Computed values

According to r2SCAN meta-GGA, substitutional Au on the Ga site at the Ga-core 30° Shockley partial in gallium monoarsenide (GaAs) (F-43m) (Burgers vector 1/6⟨112⟩, line along ⟨110⟩, glide plane (111), core structure: glide set, with its core atoms paired along the line, one defect per 16.0 Å of line) (remark: this method missed its lab check in Si) has a binding energy to the dislocation (positive if they attract, Fermi level at mid-gap, charge 0 at the core and -1 in the bulk) of 1.06 eV, a binding energy to the dislocation (positive if they attract, charge +1) of 1.54 eV and a binding energy to the dislocation (positive if they attract, charge 0) of 1.27 eV.

According to r2SCAN meta-GGA, Mo_Si at the 30° Shockley partial in elemental silicon (Si) (Fd-3m) (Burgers vector 1/6⟨112⟩, line along ⟨110⟩, glide plane (111), core structure: glide set, with its core atoms paired along the line, one defect per 15.4 Å of line) (remark: this method missed its lab check) has a binding energy to the dislocation (positive if they attract, charge 0) of 0.45 eV and a binding energy to the dislocation (positive if they attract, charge -1) of 0.78 eV.

According to HSE06 on r2SCAN geometries, B_i at the C core of the vacancy-type Frank partial in carborundum (SiC) (P63mc) (4H polytype, Burgers vector 1/4[0001], line along ⟨11-20⟩, fault plane (0001), lowest core structure found, one defect per 12.3 Å of line) (remark: the same calculation in r2SCAN missed its lab check in Si; the clean core has a lower form, which was corrected for; the core shifts or is rebuilt, so it depends on the defects' spacing) has a binding energy to the dislocation (positive if they attract, Fermi level at mid-gap, charge 0 at the core and +1 in the bulk) of 5.45 eV and a binding energy to the dislocation (positive if they attract, charge +2) of 4.48 eV.

At the r2SCAN meta-GGA level, Na_Ga at an a-type edge threading dislocation in gallium mononitride (GaN) (P63mc) (Burgers vector 1/3⟨11-20⟩, line along [0001], glide plane (1-100), core structure: 5/7 ring, one defect per 10.4 Å of line) (remark: this method missed its lab check in Si) shows a binding energy to the dislocation (positive if they attract, Fermi level 1.14 eV above the valence band) of 2.38 eV and a binding energy to the dislocation (positive if they attract, Fermi level 1.99 eV above the valence band) of 1.80 eV.